compound & symmetry & functional & remark & result \\
\hline
AuBa$_2$ & P$\bar{3}$m1, no. 164 & r²SCAN+rVV10 & - & C11 27.5 GPa; C12 9.8 GPa; C13 7.7 GPa; C33 18.9 GPa; C44 4.3 GPa; C14 -2.7 GPa \\
TbTe$_3$ & Cmcm, no. 63 & r²SCAN+rVV10 & - & volume-normalised absorption cross-section of a small spherical particle in water over 400–700 nm 23 μm²/μm³; volume-normalised absorption cross-section of a small spherical particle in water over 700–1350 nm 1.9 μm²/μm³ \\
AuNNb$_2$Ti & P4/mmm, no. 123 & r2SCAN meta-GGA & - & spectral reflectance R(λ) at 450 nm 56 %; spectral reflectance R(λ) at 550 nm 57 %; spectral reflectance R(λ) at 633 nm 57 %; spectral reflectance R(λ) at 650 nm 57 % \\
AlBaPt$_2$Sn & P2$_1$/m, no. 11 & r2SCAN meta-GGA & - & spectral width of the hyperbolic regime 0.00 eV; mean imaginary part of the interband dielectric function from 800 to 2500 nm 37 \\
CaNa$_2$NpSe$_4$ & P2/m, no. 10 & r²SCAN+rVV10 & - & electron effective mass m* 4.20 m_e \\
NaS$_6$Tl$_3$U$_2$ & C2/m, no. 12 & r²SCAN+rVV10 & - & electron occupation of the 3p subshell per sulfur atom 4.5; S 3p-band center vs. E$_F$ (occupied states) -3.22 eV \\
CuNi$_2$Sc$_4$ & R$\bar{3}$m, no. 166 & r2SCAN meta-GGA & - & calculated band gap 0.00 eV \\
CdCoF$_6$Tl$_2$ & R$\bar{3}$m, no. 166 & HSE06 hybrid DFT & - & calculated band gap 3.97 eV \\
Ba$_2$Ga$_3$Pt$_4$Sb & P$\bar{4}$m2, no. 115 & r2SCAN meta-GGA & - & magnitude of C$_Q$(Sb) 165 MHz; position of the highest-frequency peak in the antimony NQR spectrum 49.4 MHz \\
Ag$_2$AsSe$_5$ & P1, no. 1 & r²SCAN+rVV10 & metallic, and in good metals electrons carry most of the heat & Pugh's ratio B/G 3.20; longitudinal sound velocity 2.47 km s⁻¹; transverse sound velocity 1.16 km s⁻¹; mean sound speed 1.31 km s⁻¹; Debye characteristic temperature 129 K; glass limit of κ$_{lat}$ 0.29 W m⁻¹ K⁻¹ \\
K2Cu2GeS4 & P2/c & r2SCAN meta-GGA & - & hole mass 3° off the c-axis 1.8 m_e; hole mass along the b-axis 2.3 m_e; effective hole mass along a direction tilted 3° from the normal to the b–c plane 14 m_e \\
Ca2NiIr3Ga4 & P-4m2 & r2SCAN meta-GGA & - & perceptual lightness L* 83; CIELAB a* (+ red, − green) 0.00; colour coordinate b* 5; chroma C* 5 \\
IrSc$_2$Zn & Fm$\bar{3}$m, no. 225 & r2SCAN meta-GGA & - & volume per atom 17.3 Å³ per atom \\
LaOI & P4/nmm & r²SCAN+rVV10 & - & in-plane (ab) electron effective mass 0.65 m_e; electron effective mass m$_e$* along the c direction 6.2 m_e \\
TaNbFe2 & Fm-3m & r2SCAN meta-GGA & - & Ta-5d N(E$_F$) per eV per Ta atom 0.66; Nb-4d N(E$_F$) per eV per Nb atom 0.74; Fe-3d N(E$_F$) per eV per Fe atom 0.49 \\
Gd4Co3Ga16 & P4/mmm & r2SCAN meta-GGA & - & plasma energy 2.65 eV; Fermi-surface rms average of v$_F$ 5.35 ×10⁵ m/s; figure of merit ρ$_{0λ}$ 40.2 ×10⁻¹⁶ Ω m²; plasma frequency along the direction where it is lowest 1.46 eV; highest plasma frequency ω$_p$ in any direction 3.07 eV; ρλ product along the best axis 30.8 ×10⁻¹⁶ Ω m² \\